Calculated properties

When the lithium gold fluoride LiAuF4 in Ibam is calculated with r²SCAN+rVV10, the calculated density is 6.29 g cm⁻³ and the cohesive energy is 3.41 eV atom⁻¹.
When the lutetium palladium arsenide LuPdAs in Pnma is calculated with a learned potential, at 300 K with vibrations, on a structure that the potential relaxed and DFT didn't, the V(300 K) from an ML potential including phonons is 18.23 A^3/atom.
We ran optB86b-vdW on Cl1 I3 Te4 in Pm and found that its calculated density is 5.43 g cm⁻³ and its E_hull (compound itself excluded from the hull) is 17 meV/atom.
We ran GGA-PBEsol on intermetallic ZrCuGa2 in P4/mmm and found that its cell volume per atom is 16 A^3/atom.
When intermetallic Ac2NiPd in Amm2 is calculated with r²SCAN, the cell volume per atom is 27 A^3/atom.
When the lithium titanium niobium nitride LiTiNbN3 in Imm2 is calculated with r²SCAN, the formation energy from the elements is -1.4 eV atom⁻¹.
We ran r²SCAN on the lithium beryllium silicide Li2Be3Si in R-3m and found that its electrical resistivity of a square nanowire 8 nm wide at 300 K (r2SCAN) is 25.2 micro-ohm cm.
When NaAuSe in Pnma is calculated with DD-r²SCANH with spin-orbit coupling, the Eg^dir − Eg (DD-r2SCANH) is 0.19 eV.
When ZrSnF6 in Fm-3m is calculated with r²SCAN, the calculated density is 3.13 g cm⁻³, the E_hull (compound itself excluded from the hull) is 82 meV/atom and the cohesive energy is 5.13 eV atom⁻¹. In the lab, ZrSnF6 (phase not stated) shows a density of 4.21 g/cm³ (298 K).
When the yttrium cobalt germanide YCoGe2 in Cmcm is calculated with r²SCAN, the current spin polarization P (majority minus minority) is 0.0 %, the lowest plasma frequency ωp along any direction is 2.71 eV, the maximum directional plasma frequency ωp,max is 5.65 eV, the ρ0λ is 13.7 10⁻¹⁶ Ω m², the bulk resistivity × electron MFP along the best axis is 9.3 10⁻¹⁶ Ω m² and the ρλ along the worst axis is 38.9 10⁻¹⁶ Ω m².
We ran r²SCAN on intermetallic PdBi in Cm and found that its calculated band gap Eg is 0.0 eV. In the lab, PdBi (orthorhombic, Cmc21) shows a band gap of 0 eV (a metal, no gap).
When the thallium telluride Tl9Te7 in C2/m is calculated with r²SCAN, the magnetic moment per atom is 0.0 Bohr magnetons per atom.